Simulation summary

Q: What does r²SCAN give for an Y-on-Hf substitution paired with an Al-on-Zr substitution in ordered Hf0.5Zr0.5O2 (Pc) (an ordered alloy, in its lowest form at each charge) (remark: not checked against measurements)?
A: The relaxation volume in charge state 0 is 6.5 Å3, the rate of change of formation energy with (001) in-plane biaxial tensile strain at charge 0 is -77 meV/% and the ∂E_form/∂ε for [100] uniaxial loading with free lateral relaxation, tensile strain positive, charge 0 is 13 meV/%.

Q: What does HSE give for B on C's site next to Be on C's site in C (Fd-3m) (in its lowest form at each charge)?
A: The relaxation volume in charge state 0 is 6.1 Å3, the minimum dE_f/dε over defect orientations for biaxial tensile strain in the (001) plane, charge state 0 is -356 meV/%, the largest (most positive or least negative) strain derivative of the formation energy among defect orientations, (001) biaxial tension, q = 0 is -292 meV/%, the strain derivative of the defect formation energy for uniaxial stress along [110] (tensile strain positive), charge state 0, minimum over defect orientations is -250 meV/% and the dE_f/dε for uniaxial stress ∥ [110] (ε > 0 in tension, q = 0, max. over orientations) is -102 meV/%.

Q: What does r²SCAN give for a missing C atom paired with a vanadium-on-Si substitution in 4H-silicon carbide (in its lowest form at each charge) (remark: not checked against measurements)?
A: The trace of the relaxation volume tensor for q = -1, EF at the VBM is -1.1 Å3, the relaxation volume in charge state -1 with the Fermi level at the conduction band minimum is -1.4 Å3, the dΔE_f/dε for (001) in-plane biaxial strain (positive in tension), q = -1, εF = 0 at the VBM is -123 meV/% and the formation energy change per unit tensile strain under [100] uniaxial stress, q = -1, EF at the valence band maximum is -49 meV/%.

Task: estimate the HSE result for an Y-on-Hf substitution paired with a Sc-on-Hf substitution in monoclinic hafnium oxide (in its lowest form at each charge) (remark: the pair may not be bound; not checked against measurements).
Answer: trace of the relaxation volume tensor for q = -2, EF at the VBM 8.1 Å3, relaxation volume in charge state -2 with the Fermi level at the conduction band minimum 7.9 Å3, dΔE_f/dε for (001) in-plane biaxial strain (positive in tension), q = -2, εF = 0 at the VBM -204 meV/% and formation energy change per unit tensile strain under [100] uniaxial stress, q = -2, EF at the valence band maximum -125 meV/%